Calculated properties

[hybrid DFT (HSE06)] BaTi4O9 (barium tetratitanate) (Pmmn, No. 59): calculated minimum vertical gap between the valence and conduction bands = 4.69 eV, calculated Eg^SOC = 4.43 eV; vs lab value: band gap = 3.7 eV